## BiAlRuTe$_{5}$ (bismuth aluminum ruthenium telluride) (C2/m)
r2SCAN+rVV10 results
density ρ: 6.83 g cm⁻³
signed distance to the hull of all other phases (positive above): 88 meV per atom
cohesion energy: 3.50 eV/atom